DFT results

Formula	Space group	Theory	Result
Li2NbAgB4	P-6m2	r2SCAN+rVV10	cell volume per atom 11 Å³ per atom
Tm2GaGe2	P4/mbm, tetragonal	PBEsol, Reuss's bound at 300 K	Reuss lower bound on the bulk modulus at room temperature from GGA-PBEsol 75 GPa
NaHgAs	P4/nmm, tetragonal	r2SCAN with spin-orbit coupling	E_inv (r2SCAN, negative for inverted bands) -0.33 eV
Li2Mg2HfSe5	C2/m, monoclinic	HSE06	calculated E_g^dir 2.58 eV